Calculated properties

Q: What does PET-OMat-S (machine-learned potential) give for trigonal Ti3Cu2Al3 (space group P3m1, #156)?
A: The shear modulus (Hill average) is 44.29 GPa, the Young's modulus (Hill average) is 115.5 GPa, the elastic constant C11 is 152.2 GPa, the elastic constant C12 is 80.48 GPa, the elastic constant C13 is 49.09 GPa and the elastic constant C33 is 222.1 GPa.

Q: What does PET-MAD-S 1.6 (machine-learned potential) give for trigonal LaAuCdSb2 (space group P3m1, #156)?
A: The shear modulus (Hill average) is 23.28 GPa, the Young's modulus (Hill average) is 60.43 GPa, the elastic constant C11 is 102.0 GPa, the elastic constant C12 is 40.21 GPa, the elastic constant C13 is 28.43 GPa and the elastic constant C33 is 65.36 GPa.

Q: What does PBE0-1/3 give for monoclinic Ga2AlAsSe3 (space group Cm, #8)?
A: The shear modulus (Hill average) is 28.23 GPa, the Young's modulus (Hill average) is 69.69 GPa, the Poisson's ratio (Hill average) is 0.234, the longitudinal speed of sound in a polycrystal is 4.191 km/s, the transverse speed of sound in a polycrystal is 2.468 km/s and the elastic Debye temperature is 280.4 K.

Task: estimate the PET-MAD-S 1.6 (machine-learned potential) result for MgCd2STe2 (space group P3m1).
Answer: shear modulus (Hill average) 15.25 GPa, Young's modulus (Hill average) 40.81 GPa, elastic constant C11 64.40 GPa, elastic constant C12 29.91 GPa, elastic constant C13 28.30 GPa and elastic constant C33 76.17 GPa

Q: What does PBEsol give for tetragonal Ba4Ge3O10 (space group I4/mmm, #139)?
A: The shear modulus (Hill average) is 74.29 GPa, the Young's modulus (Hill average) is 187.3 GPa, the elastic constant C11 is 223.6 GPa, the elastic constant C12 is 90.83 GPa and the elastic constant C13 is 83.04 GPa.

Q: What does Stillinger-Weber (force field) give for orthorhombic ordered HgS0.6Te0.4 (space group Imm2, #44)?
A: The shear modulus (Hill average) is 18.07 GPa, the Young's modulus (Hill average) is 48.83 GPa, the Poisson's ratio (Hill average) is 0.352, the longitudinal speed of sound in a polycrystal is 3.145 km/s, the transverse speed of sound in a polycrystal is 1.505 km/s and the elastic Debye temperature is 165.5 K.

Q: What does PET-MAD-S 1.6 (machine-learned potential) give for Be2SnGeP2As2 (space group C2)?
A: The shear modulus (Hill average) is 49.84 GPa, the Young's modulus (Hill average) is 121.6 GPa, the highest zone-centre vibration of the computed cell is 563.1 cm⁻¹, the energy of mixing from BeSnPAs and BeGePAs in the I212121 structure is 9.917 meV/atom, the Poisson's ratio (Hill average) is 0.220 and the longitudinal speed of sound in a polycrystal is 5.616 km/s.

Task: estimate the SevenNet-l3i5 (machine-learned potential) result for VPd2Cu (space group P4/mmm).
Answer: shear modulus (Hill average) 43.88 GPa, Young's modulus (Hill average) 119.0 GPa, elastic constant C11 252.0 GPa, elastic constant C12 98.99 GPa, elastic constant C13 106.5 GPa and elastic constant C33 152.0 GPa

Task: estimate the PBEsol result for orthorhombic ordered HgS0.5Se0.5 (space group Pmn2_1, #31).
Answer: shear modulus (Hill average) 14.91 GPa, Young's modulus (Hill average) 41.05 GPa, Poisson's ratio (Hill average) 0.377, longitudinal speed of sound in a polycrystal 3.095 km/s, transverse speed of sound in a polycrystal 1.377 km/s and elastic Debye temperature 154.1 K

Q: What does MACE-MPA-0 (machine-learned potential) give for tetragonal Nb2NiAl8 (space group P4/mmm, #123)?
A: The shear modulus (Hill average) is 63.27 GPa, the Young's modulus (Hill average) is 163.1 GPa, the elastic constant C11 is 190.0 GPa, the elastic constant C12 is 82.71 GPa, the elastic constant C13 is 100.8 GPa and the elastic constant C33 is 218.8 GPa.

Q: What does MACE-MPA-0 (machine-learned potential) give for Ir2InAl (space group P4/mmm)?
A: The shear modulus (Hill average) is 82.92 GPa, the Young's modulus (Hill average) is 221.1 GPa, the elastic constant C11 is 373.9 GPa, the elastic constant C12 is 108.8 GPa, the elastic constant C13 is 184.8 GPa and the elastic constant C33 is 282.3 GPa.

Task: estimate the MACE-MPA-0 (machine-learned potential) result for rhombohedral ScZn3GaO6 (space group R3m, #160).
Answer: shear modulus (Hill average) 51.62 GPa, Young's modulus (Hill average) 138.7 GPa, elastic constant C11 228.6 GPa, elastic constant C12 119.7 GPa, elastic constant C13 97.77 GPa and elastic constant C33 238.3 GPa

Q: What does MACE-MPA-0 (machine-learned potential) give for rhombohedral Nb3Co4Zn (space group R-3m, #166)?
A: The shear modulus (Hill average) is 22.77 GPa, the Young's modulus (Hill average) is 65.62 GPa, the elastic constant C11 is 251.1 GPa, the elastic constant C12 is 190.5 GPa, the elastic constant C13 is 129.0 GPa and the elastic constant C33 is 269.9 GPa.

Q: What does PBEsol give for tetragonal CuAgHgGeS4 (space group I-4, #82)?
A: The shear modulus (Hill average) is 22.40 GPa, the Young's modulus (Hill average) is 60.93 GPa, the highest zone-centre vibration of the computed cell is 360.6 cm⁻¹, the energy of mixing from Cu2HgGeS4 and Ag2HgGeS4 in the I-42m structure is -0.453 meV/atom, the Poisson's ratio (Hill average) is 0.360 and the longitudinal speed of sound in a polycrystal is 4.242 km/s.

Task: estimate the PET-MAD-S 1.6 (machine-learned potential) result for cubic ScIrRh6 (space group Fm-3m, #225).
Answer: shear modulus (Hill average) 131.6 GPa, Young's modulus (Hill average) 333.2 GPa, elastic constant C11 361.7 GPa, elastic constant C12 174.8 GPa, elastic constant C44 165.6 GPa and Poisson's ratio (Hill average) 0.266

Task: estimate the SOGGA result for orthorhombic CuSi2P3 (space group Imm2, #44).
Answer: shear modulus (Hill average) 54.19 GPa, Young's modulus (Hill average) 139.4 GPa, Poisson's ratio (Hill average) 0.287, longitudinal speed of sound in a polycrystal 7.344 km/s, transverse speed of sound in a polycrystal 4.016 km/s and elastic Debye temperature 513.4 K

Q: What does PET-OMat-S (machine-learned potential) give for monoclinic Cs2CaZn2Se3S (space group Cm, #8)?
A: The shear modulus (Hill average) is 16.32 GPa, the Young's modulus (Hill average) is 39.85 GPa, the Poisson's ratio (Hill average) is 0.221, the longitudinal speed of sound in a polycrystal is 3.239 km/s, the transverse speed of sound in a polycrystal is 1.939 km/s and the elastic Debye temperature is 205.6 K.

Task: estimate the PET-OMat-S (machine-learned potential) result for Ag2SnS2Te (space group Imm2).
Answer: shear modulus (Hill average) 12.62 GPa, Young's modulus (Hill average) 34.43 GPa, Poisson's ratio (Hill average) 0.364, longitudinal speed of sound in a polycrystal 3.360 km/s, transverse speed of sound in a polycrystal 1.555 km/s and elastic Debye temperature 171.9 K

Q: What does MACE-MPA-0 (machine-learned potential) give for monoclinic SrPbCdO2ICl (space group Cm, #8)?
A: The shear modulus (Hill average) is 13.26 GPa, the Young's modulus (Hill average) is 34.72 GPa, the Poisson's ratio (Hill average) is 0.309, the longitudinal speed of sound in a polycrystal is 2.936 km/s, the transverse speed of sound in a polycrystal is 1.543 km/s and the elastic Debye temperature is 174.3 K.

Task: estimate the PBEsol result for Ti4AuInC2 (space group P-6m2).
Answer: shear modulus (Hill average) 78.70 GPa, Young's modulus (Hill average) 201.9 GPa, elastic constant C11 276.3 GPa, elastic constant C12 112.5 GPa, elastic constant C13 82.38 GPa and elastic constant C33 288.4 GPa

Q: What does PET-OMAD-S (machine-learned potential) give for cubic SrMg5 (space group F-43m, #216)?
A: The shear modulus (Hill average) is 13.76 GPa, the Young's modulus (Hill average) is 35.59 GPa, the elastic constant C11 is 39.54 GPa, the elastic constant C12 is 23.27 GPa, the elastic constant C44 is 19.57 GPa and the Poisson's ratio (Hill average) is 0.293.

Q: What does MACE-MPA-0 (machine-learned potential) give for hexagonal Mg2Y (space group P6/mmm, #191)?
A: The shear modulus (Hill average) is 25.56 GPa, the Young's modulus (Hill average) is 61.95 GPa, the elastic constant C11 is 87.89 GPa, the elastic constant C12 is 23.56 GPa, the elastic constant C13 is 18.14 GPa and the elastic constant C33 is 44.95 GPa.

Q: What does MACE-MPA-0 (machine-learned potential) give for Ca4MgZnP2As2 (space group Cm)?
A: The shear modulus (Hill average) is 29.34 GPa, the Young's modulus (Hill average) is 73.63 GPa, the highest zone-centre vibration of the computed cell is 329.5 cm⁻¹, the energy of mixing from Ca2MgPAs and Ca2ZnPAs in the Cmc21 structure is 3.700 meV/atom, the Poisson's ratio (Hill average) is 0.255 and the longitudinal speed of sound in a polycrystal is 5.265 km/s.

Task: estimate the SevenNet-0 (machine-learned potential) result for tetragonal Ba2MgTe2F2 (space group P-4m2, #115).
Answer: shear modulus (Hill average) 15.91 GPa, Young's modulus (Hill average) 41.86 GPa, elastic constant C11 72.64 GPa, elastic constant C12 23.42 GPa, elastic constant C13 28.21 GPa and elastic constant C33 44.11 GPa

Task: estimate the PBEsol result for cubic SrPbAlNbO6 (space group F-43m, #216).
Answer: shear modulus (Hill average) 103.7 GPa, Young's modulus (Hill average) 261.6 GPa, highest zone-centre vibration of the computed cell 821.2 cm⁻¹, Poisson's ratio (Hill average) 0.262, longitudinal speed of sound in a polycrystal 6.699 km/s and transverse speed of sound in a polycrystal 3.805 km/s

Q: What does PET-MAD-S 1.6+D3(BJ) (machine-learned potential) give for monoclinic ordered InSbSe0.5S0.5Te2 (space group Cm, #8)?
A: The shear modulus (Hill average) is 15.12 GPa, the Young's modulus (Hill average) is 38.57 GPa, the highest zone-centre vibration of the computed cell is 215.7 cm⁻¹, the energy of mixing from InSbSeTe2 and InSbSTe2 in the C2/m structure is 3.014 meV/atom and the Poisson's ratio (Hill average) is 0.276.

Task: estimate the SevenNet-0 (machine-learned potential) result for rhombohedral CsBaSrO6I (space group R3, #146).
Answer: shear modulus (Hill average) 20.24 GPa, Young's modulus (Hill average) 53.56 GPa, elastic constant C11 78.63 GPa, elastic constant C12 30.80 GPa, elastic constant C13 36.60 GPa and elastic constant C33 90.29 GPa

Task: estimate the PET-OMat-S (machine-learned potential) result for rhombohedral YAuTe2 (space group R-3m, #166).
Answer: shear modulus (Hill average) 6.57 GPa, Young's modulus (Hill average) 18.55 GPa, elastic constant C11 36.47 GPa, elastic constant C12 19.45 GPa, elastic constant C13 35.98 GPa and elastic constant C33 126.4 GPa

Q: What does PET-OMAD-S (machine-learned potential) give for tetragonal LaRu2Zn2C (space group P4/mmm, #123)?
A: The shear modulus (Hill average) is 75.85 GPa, the Young's modulus (Hill average) is 195.3 GPa, the elastic constant C11 is 324.5 GPa, the elastic constant C12 is 96.62 GPa, the elastic constant C13 is 83.11 GPa and the elastic constant C33 is 225.6 GPa.

Task: estimate the SevenNet-l3i5 (machine-learned potential) result for tetragonal RhCo5 (space group P4/mmm, #123).
Answer: shear modulus (Hill average) 74.12 GPa, Young's modulus (Hill average) 200.4 GPa, elastic constant C11 325.5 GPa, elastic constant C12 127.2 GPa, elastic constant C13 218.2 GPa and elastic constant C33 259.5 GPa

Q: What does LDA give for cubic Cs4I3F (space group Pm-3m, #221)?
A: The shear modulus (Hill average) is 5.71 GPa, the Young's modulus (Hill average) is 15.10 GPa, the highest zone-centre vibration of the computed cell is 93.21 cm⁻¹, the Poisson's ratio (Hill average) is 0.322, the longitudinal speed of sound in a polycrystal is 2.317 km/s and the transverse speed of sound in a polycrystal is 1.188 km/s.

Task: estimate the PET-MAD-S 1.6 (machine-learned potential) result for orthorhombic HfTa2W3 (space group Amm2, #38).
Answer: shear modulus (Hill average) 72.76 GPa, Young's modulus (Hill average) 191.7 GPa, Poisson's ratio (Hill average) 0.317, longitudinal speed of sound in a polycrystal 3.949 km/s, transverse speed of sound in a polycrystal 2.043 km/s and elastic Debye temperature 263.1 K